DFT-r2SCAN predicts that Ba1 Be1 O4 Si1 [P6$_3$, hexagonal] has a computed smallest valence-to-conduction band separation at the same k-point of 5.46 eV.

DFT-PBE predicts that Co3 Fe1 Ni2 [Pmm2, orthorhombic] has an atomic volume of 11.0 A^3/atom.

DFT-PBEsol gives Mg2Ir5B2Sb [P4/mbm] an enthalpy of formation of -0.37 eV per atom.

Our DFT code (PBEsol) predicts that Si: the Si(001) surface with 1 C, 1 O and 1 H added, structure 0883b3 has an energy change from the start of 0.11 eV.

DFT-r2SCAN gives Ba2 Ca2 Hf2 O9 [P2$_1$, monoclinic] a volumetric mass density of 6.32 g cm⁻³, an E$_{hull}$ (compound itself excluded from the hull) of 99 meV per atom and an energy of cohesion of 6.30 eV per atom.

DD-r2SCANH with spin-orbit coupling predicts that Cd1 Cu1 I3 [P$\bar{3}$1m, trigonal] has a DD-r2SCANH minimum direct gap minus fundamental gap of 0.12 eV.

DFT-r2SCAN predicts that Cu1 Pb1 Y1 [P6$_3$mc, hexagonal] has an atomic volume of 22.4 A^3/atom.

RPBE gives the Mg1 P1 Rh1 (112) surface [Pnma, orthorhombic] a H adsorption energy (RPBE) of -0.25 eV, a RPBE adsorption energy of CO of -0.99 eV and a difference in adsorption energy (H minus CO) calculated with the RPBE functional of 0.74 eV.

r2SCAN+rVV10 gives the Bi1 Cl1 O2 Sr1 (010) surface [Cmcm, orthorhombic] an EA (slab functional) of 2.32 eV and an ionization energy calculated with the slab's functional of 6.17 eV.

DFT-HSE06 gives Li2CaGeO4 [I-42m] a computed smallest valence-to-conduction band separation at the same k-point of 6.23 eV.

r2SCAN+rVV10 gives Ba1 Be1 Pt1 [Cmce, orthorhombic] a volumetric mass density of 7.97 g cm⁻³, an E$_{hull}$ (compound itself excluded from the hull) of 80 meV per atom, an energy of cohesion of 4.66 eV per atom and a DOS at the Fermi level of 0.44 per eV per atom.

DFT-r2SCAN predicts that B2 Pr1 Pt6 [R$\bar{3}$m, rhombohedral] has an atomic volume of 15.6 A^3/atom.

r2SCAN+D4 predicts that B1 F1 O1 [P2$_1$/c, monoclinic] has an enthalpy of formation of -2.75 eV per atom. Measurements on B3O3F3 (phase not stated) find a formation enthalpy of -2454 kJ/mol (298.15 K, solution calorimetry).

DFT-HSE06 gives Cl3 Cs1 Li2 [I4/mmm, tetragonal] a computed smallest valence-to-conduction band separation at the same k-point of 7.06 eV.

DFT-r2SCAN predicts that the (001) surface of Ba3Au2Al2 [Immm] has a vacuum work function of 2.10 eV.

VASP (PBEsol with hybrid band edges) gives beryllium-doped AlSb containing 40 mol% AlAs, with a dopant concentration of 10^19.9 cm⁻³, grown at 900 °C and anion share 0.7 a log₁₀ of the hole density in cm⁻³ of 19.59 and a supersaturation Δμ of 0.189 eV.

DFT-r2SCAN gives the B4 Os1 W1 (11$\bar{2}$0) surface [P$\bar{6}$m2, hexagonal] an E$_{surf}$ of 3.28 J m-2.

DFT-r2SCAN predicts that In1 Rh1 Y1 [P$\bar{6}$2m, hexagonal] has an atomic volume of 21.1 A^3/atom.

rev-vdW-DF2 gives Al2 P1 S2 Tl1 [P$\bar{4}$m2, tetragonal] an enthalpy of formation of -0.81 eV per atom.

r2SCAN+rVV10 predicts that Cs2 Cu4 O3 [C2/m, monoclinic] has a computed band gap of 1.24 eV.

VASP (PBEsol) predicts that SiGe alloy (Ge fraction: 35%, dopant: Ga, doping level: 10^20/cm³, growth temperature: 800 °C) has a log₁₀ of the hole density in cm⁻³ of 20.00, a log₁₀ of the charge carried by compensating defects in e per cm³ of 12.4 and a supersaturation Δμ of -0.136 eV.

VASP (PBEsol with hybrid band edges) predicts that SnO grown at 700 °C (anion share 1) with Na at a doping level of 10^19.1 cm⁻³ (remark: in holes, at the solubility limit) has a log₁₀ of the upper limit on doping in cm⁻³ of 19.21.

DFT-r2SCAN gives the L21 MgNi$_2$Sb (331) surface (NM calculation) an E$_{surf}$ of 0.97 J m-2.

DFT-r2SCAN predicts that N2 Ni1 Th1 [P$\bar{4}$2$_1$m, tetragonal] has an atomic volume of 12.9 A^3/atom.